First-principles data

| Formula | Space group | System | Functional | Mean outward NN displacement Δr around the defect [angstrom] | Maximum atomic displacement in the host lattice [angstrom] |
|---|---|---|---|---|---|
| Ni₆BSn₂ | Fm3̄m | neutral nickel vacancy (V_Ni), 36-atom cell | r²SCAN | -0.106 | 0.106 |